Calculated properties

* a shorted capacitor of wurtzite Al0.67Sc0.33N (0001) between Pt(111) electrodes, 8 cation planes thick, ordered alloy with zigzag chains of the rarer cation, fcc Pt strained to fit the film, abrupt single-domain model, polarized from bottom to top, with one N vacancy in the layer of cation plane 6 from the bottom, one per 55 Å², neutral cell, planes counted from the interface that the polarization points away from: r2SCAN+rVV10 (remark: not checked against measurements) N(E_F) in cation plane 7 0.0077 per eV per cation, N(E_F) in cation plane 8 0.018 per eV per cation
* short-circuited TiN(111)/Al0.67Sc0.33N(0001)/TiN(111) capacitor with a wurtzite film and Ti-terminated electrodes, 8 cation planes thick, ordered alloy with zigzag chains of the rarer cation, rock-salt TiN strained to fit the film, abrupt single-domain model, with Nb in place of the metal of the electrode's first plane at its top interface, polarized toward the top interface, planes counted from the interface that the polarization points away from: r2SCAN+rVV10 (remark: not checked against measurements; the electrode is strained by up to 5.6%) N(E_F) in cation plane 7 0.010 per eV per cation, N(E_F) in cation plane 8 0.034 per eV per cation